LaBiS3 (P3m1) was studied in DFT-PBE, where its unit-cell edge length a equals 4.584 Å, its unit-cell parameter c equals 7.293 Å, its density equals 5.556 g/cc, its average nearest-neighbor distance equals 2.837 Å and its minimum atomic pair distance r_min equals 2.757 Å. Within DFT-r2SCAN, intermetallic Mg3La(110) (Fm-3m) (d_slab = 7.9 Å) is found to have a vacuum work function of 3.63 eV. Within PBE+D3(BJ), a neutral Se-on-S antisite (site 4 of 4) in TiMoS2Se2 (P3m1) (36-atom cell, μ_i = μ_i(pure element)) is found to have a formation energy E_f of 0.54 eV. Within revPBE, the (100) surface of FeCoNi (I4mm) (3.7 Å film) is found to have a vacuum work function of 3.66 eV. Within DFT-PBE, the (110) surface of Fe3CoB2 (Fmm2) (7.2 Å film) is found to have an E_surf of 2.62 J m⁻². Within DFT-PBE, a two-dimensional crystal of ScBiSSeTe is found to have a theoretical band gap of 0.56 eV. Within DFT-PBEsol, a neutral F-site vacancy (site 2 of 2) in Li2MnF6 (lithium hexafluoromanganate(IV)) (P42/mnm) (periodic cell with 36 atoms) (remark: doubtful) is found to have a maximum local spin moment of 3.574 Bohr magnetons. A (11-20)-oriented film of MgAl2Si2 (magnesium aluminum silicide) (approximately 8 Å thick, indexed in the ordered unit cell, with Sn on the outermost Al sites) was studied in DFT-PBEsol, where its average nearest-neighbor distance equals 2.601 Å, its thickness between the outermost atoms equals 6.799 Å and its substituent–host nearest-neighbor distance in the film equals 2.701 Å.